- hexagonal VSn2 [P6422, No. 181], (0001) face, 4.9 Å slab: DFT-PBEsol magnetization M 0.9 μB/atom
- PtPdCu2 [Fm-3m]: PET-OMat-S (machine-learned potential) bulk modulus K 166 GPa
- M-type YTaO4, (1 1 0) face, 4.7 Å slab: DFT-PBEsol E_vac − E_CBM 1.9 eV
- MnAl [P4/mmm], (101) surface, 12.8 Å film: PBEsol+DMFT calculated energy band gap 0.0 eV
- monoclinic Ba3Pd2Zn4 [C2/m, No. 12], Ni substituting for Zn (Ni_Zn) (next to 1 Pd and 2 Zn), 1/12 substitution: hybrid DFT (HSE06) substitutional energy 0.4 eV
- tetragonal YSi3 [I4/mmm, No. 139], Sc substituting for Y (Sc_Y) (17-fold site), 1/8 substitution: DFT-PBEsol density of states within about 0.4 eV of the Fermi energy 0.381 states/eV per atom
- AuCu3 [P63/mmc], Ni substituting for Cu, 1 in 18: BEEF-vdW density of states within about 0.4 eV of the Fermi energy 0.340 states/eV per atom
- TiCu2 [Fd-3m], V substituting for Ti, 1 in 8: DFT (r2SCAN) substitutional energy 0.3 eV
- monoclinic ordered WS1.5Te0.5 [Cm, No. 8], 2D slab, 2 ML: HISS calculated energy band gap 1.0 eV
- monoclinic CoSeBr [C2/m, No. 12], 2D slab, 1 layer thick: rVV10 cleavage energy 0.4 J/m²
- cubic Al5S8 [F-43m, No. 216], (0 0 1) face, 14.7 Å slab: DFT (r2SCAN) calculated energy band gap 0.0 eV
- Ba2AuCuAs2 [P-6m2]: DFT-PBEsol atomic volume 25 Å³/atom
- PtAu4 [I4/m], (101) surface, 6.9 Å film: DFT (r2SCAN) mean nearest-neighbour (NN) spacing 2.764 Å, slab thickness between the outermost nuclei 5.850 Å, shortest interatomic contact 2.738 Å
- rhombohedral GaGeSe [R-3m, No. 166], neutral Ga-on-Ge antisite (Ga_Ge), vs. pure elements, 24 atoms/cell: vdW-DF3-opt1 (remark: doubtful: it includes the strain energy of another functional's geometry) formation energy 0.5 eV
- Hf2SnSe4Te2 [P3m1], La substituting for Hf (next to 6 Se), 1 in 8: HSE06+D3(BJ) density of states within about 0.4 eV of the Fermi energy 0.150 states/eV per atom
- monoclinic ordered PtS1.5Se0.5 [Pm, No. 6]: revM11 calculated width of the largest electronic gap close to EF 4.921 eV, calculated energy gap between occupied and unoccupied states 4.921 eV
- hexagonal ordered W0.5Mo0.5Se2 [P-6m2, No. 187], neutral F in an interstitial position (F_i), periodic cell with 24 atoms: PBEsol+DMFT largest local d moment surviving at long times in the paramagnet 0.051 Bohr magnetons, highest instantaneous on-site magnetic moment of the d electrons 1.764 Bohr magnetons
- SrRh2Zn, (11-20) slab, approximately 11 Å thick, indexed in the ordered unit cell, with Co on the outermost Rh sites: HISS magnetization M 0.4 μB/atom
- Se2S [P21], Sb substituting for Se (site 2 of 2), 1 in 24: PBEsol+D3(BJ) net spin magnetic moment per cell 0.999 Bohr magnetons, largest local magnetic moment (spin contribution) 0.261 Bohr magnetons
- Ag4Cu5 [P-1], (001) surface, 5.8 Å film: DFT (r2SCAN) mean nearest-neighbour (NN) spacing 2.538 Å, slab thickness between the outermost nuclei 4.914 Å, shortest interatomic contact 2.438 Å
- orthorhombic Hf2IrPd [Cmcm, No. 63]: DFT (r2SCAN) ΔEf -0.9 eV/atom
- monoclinic Ca2WO5 [C2, No. 5]: HISS calculated width of the largest electronic gap close to EF 5.923 eV, calculated energy gap between occupied and unoccupied states 5.923 eV
- monoclinic MgLa2ZrO6 [P21/c, No. 14]: DFT (r2SCAN) lattice constant a 5.672 Å, b 5.784 Å, unit cell dimension c 9.856 Å
- CoVO4 [Cmcm], (100) surface, 8.1 Å film: DFT (r2SCAN) (remark: doubtful) magnetization M 0.2 μB/atom